Simulation summary

DFT (PBEsol) predicts that the band of the Hf-O stretch of OH bonded to Hf (one mode per cell) at the reacting site before the step Hf-O-H* + Hf(NMe2)4 → Hf-O-Hf(NMe2)3* + HNMe2 (earlier: HfCl4 binds at O-H and loses Cl as HCl, then H2O replaces the grafted group's Cl with OH, releasing HCl (three times)) on Q³ α-cristobalite SiO2(101) surface (4.9 SiOH nm⁻²) (computational cell 1.6 nm² in area) (remark: such values missed their lab check in r2SCAN+rVV10; less sure, as it couples to atoms that were held) has a harmonic wavenumber of 700 1/cm.